Calculated properties

wurtzite Al0.67Sc0.33N with B on 16.7% of the cation sites, (0001) film at +3% biaxial strain, one quasi-random Al24Sc16B8N48 cell; r2SCAN+rVV10 (remark: not checked against measurements); lattice constant a: 3.315 Å; lattice constant c: 4.684 Å
α-quartz SiO2 [P3221], Ge on Si's site next to a vacancy of O, charge 0, atom: Ge with 3 O at 1.77 to 1.78 Å and 1 Si at 2.45 Å, part of the defect; HSE06 ΔSCF on r2SCAN geometries (remark: such values missed their lab check); core-level Ge 2p binding-energy shift (relative to Ge on Si's site at charge 0): -0.73 eV
Ta substituting for one Al atom at a depth of 2.5 Å in Al/Sc-terminated Al3Sc(111); rev-vdW-DF2 (remark: this method missed its lab check on pure metals); substitution energy (Ta taken from solid Ta, Al returned to solid Al): 1.27 eV; segregation energy (from the like site 4.9 Å deep, negative if this site is favored): -0.13 eV
Ru [P63/mmc], triangle-shaped islands containing 15 Ru adatoms each on a (0001) terrace, one monolayer in height, in registry with no stacking fault, not reconstructed, 6×6 periodic cell, perimeter of type A steps (square microfacets) for one and type B steps (triangular microfacets) for the other; r2SCAN+rVV10 on rescaled PBEsol geometries (remark: not checked against measurements; includes the corners and the periodic images); energy of the A-step island minus the B-step island's: 1853 meV; energy of the A-step island minus the B-step island's (per atomic spacing of perimeter): 112.8 meV
isolated system of one neutral neon atom and one neutral rubidium atom, state: lowest found, energy reference: free atoms; scalar-relativistic MP2 (remark: not checked against measurements); interaction energy (0.5 Å apart): 782.7 eV; interaction energy (0.6 Å apart): 460.7 eV; interaction energy (0.7 Å apart): 272.2 eV; interaction energy (0.8 Å apart): 163.7 eV; interaction energy (0.9 Å apart): 102.8 eV; interaction energy (1 Å apart): 67.86 eV
amorphous HfO2 with 6.7 OH per nm², reaction O-H* + HfCp(NMe2)3 → O-Hf(C5H5)(NMe2)2* + HNMe2 (HfCp(NMe2)3 = (cyclopentadienyl)tris(dimethylamido)hafnium) at a full inhibitor layer of aniline (bound by aniline + OH* → C6H6N* + H2O; 4.2 per nm²), 1.19 nm² cell; r2SCAN+rVV10 (remark: a surface atom is drawn up, over an unknown barrier; an unconfirmed saddle; one patch of a glass that a learned potential made); reacting H-N distance at the transition state: 1.03 Å; reacting Hf-O distance at the transition state: 2.94 Å; reacting O-H distance at the transition state: 1.97 Å; reacting Hf-N distance at the transition state: 2.31 Å
polar orthorhombic (Pca21) Hf0.5Zr0.5O2 with Lu on 6.25% of the cation sites and compensating vacancies on 1.56% of the O sites, stress-free, one quasi-random Hf15Zr15Lu2O63 cell, uniform polarization reversal through the tetragonal structure; r2SCAN+rVV10 (remark: this method missed its lab check; real films switch at far lower fields); intrinsic coercive field from the path's steepest slope (forward): 11.0 MV/cm; intrinsic coercive field from the path's steepest slope (backward): 9.6 MV/cm
gas-phase dissociative electron attachment e⁻ + Sn(NEtMe) → Sn + NEtMe⁻; B2GP-PLYP-D3(BJ)//ωB97X-D3(BJ) (remark: not checked against measurements; an atom's spin-orbit lowering may be too small); thermochemical threshold energy at 0 K: 2.01 eV
amorphous indium zinc oxide with an atomic In:Zn ratio of 1:2, O atom (bonded to 3 In and 1 Zn; to 2 In and 2 Zn without the defect; 2.35 Å from the defect) at an O vacancy (charge +2; the missing O was bonded to 4 In; nearest metals In at 2.4 Å, In at 2.4 Å, In at 2.5 Å, In at 2.7 Å and Zn at 3.0 Å); LAK on r2SCAN geometries (remark: such values missed their lab check; a learned potential made the glass; the structure isn't a minimum in HSE06; the sign means little, as η is near 1); quadrupole coupling C_Q of ¹⁷O: 3.16 MHz
the transition state of the gas-phase protolysis Ti(N(CH3)2)4 + CH3OH → Ti(N(CH3)2)3(CH3O) + HN(CH3)2, singlet path; ωB97X-D3(BJ); Ti-N distance (breaking bond): 2.10 Å; Ti-N Mayer bond order (breaking bond): 0.69; H-O distance (breaking bond): 1.10 Å; H-O Mayer bond order (breaking bond): 0.63; Ti-O distance (forming bond): 2.22 Å; Ti-O Mayer bond order (forming bond): 0.41
amorphous indium zinc oxide with an atomic In:Zn ratio of 1:3, O atom (bonded to 1 In and 3 Zn; to 2 In and 2 Zn without the defect; 2.42 Å from the defect) at an O vacancy (charge 0; the missing O was bonded to 1 In and 3 Zn; nearest metals In at 1.7 Å, Zn at 1.8 Å, Zn at 1.9 Å, Zn at 2.3 Å and Zn at 3.4 Å); HSE06 on r2SCAN geometries (remark: such values missed their lab check; a learned potential made the glass); quadrupole coupling C_Q of ¹⁷O: -1.27 MHz
amorphous Al2O3 with 7.2 F per nm², N atom (bonded to O of the surface) of reacted NF3 (split into NO (with O from the slab, with no bond to the surface) and 3 × F (on Al)), coverage 0.90 per nm²; r2SCAN+rVV10 (remark: one small patch, and a learned potential made the glass; the surface is metastable, as it has a lower form; other products may be lower); bond length N-O (to the surface): 1.08 Å; height above the adsorbate-free surface's top heavy atom: 1.0 Å